Simulation summary

crystal, symmetry, case, functional, calculated energy gap [eV]
MnCo3 (11-20) surface, P-6m2, t_film = 4.9 Å, PBEsol, 0.0